DFT results

When the (101) Be11RhSe12 surface (space group C2) is calculated with r²SCAN (remark: perhaps lowered by a distortion), the surface energy is 0.3 J/m2. We ran r²SCAN on the (20-1) surface of Na2Sr4(O2)5 (space group P21/c) and found that its surface energy is 0.5 J/m2. When the (120) CuTaO3 surface (space group Pnma) is calculated with r²SCAN, the surface energy is 0.6 J/m2. When the (104) surface of Ni3CuZn4 (space group P4/mmm) (no spin) is calculated with r²SCAN, the surface energy is 1.6 J/m2. When the (011) surface of Ra3GaN3 (space group Pnma) is calculated with r²SCAN, the surface energy is 0.3 J/m2. When the (110) CdGa2SiAs4 surface (space group I-42m) is calculated with r2SCAN+rVV10, the surface energy is 0.8 J/m2. When the (201) wurtzite-derived Mg2SbN3 surface is calculated with r2SCAN+rVV10 (remark: may be polar), the surface energy is 1.8 J/m2. We ran r²SCAN on the (110) Tm4Rh7Ge6 surface (space group Im-3m) and found that its surface energy is 1.8 J/m2. We ran r2SCAN+rVV10 on the (01-12) tellurium hexafluoride surface (space group R-3) and found that its surface energy is 0.1 J/m2. We ran r²SCAN on the (001) ZrTi8O6 surface (space group P2/m) and found that its surface energy is 1.6 J/m2. We ran r²SCAN on the (001) surface of HfTiWGa4 (space group I-4m2) and found that its surface energy is 1.9 J/m2. We ran r²SCAN on the (101) surface of ThPd4Pt8 (space group I4/mmm) and found that its surface energy is 1.2 J/m2.